DFT results

Crystal	Method	Remark	Shortest interatomic distance to Cu at the top of the lowest hopping barrier [Å]	Height above the topmost atom of the clean surface at the saddle point of the lowest-barrier hop [Å]	net Bader charge at the saddle point of the lowest-energy hopping path [e]	Magnitude of the Hirshfeld atomic spin population N↑ − N↓ of the adatom at the easiest hop's saddle point [μ_B]
a single Mo adatom on Cu(110)	r2SCAN+rVV10	functionals disagree on its spin	2.45	1.35	0.41	3.70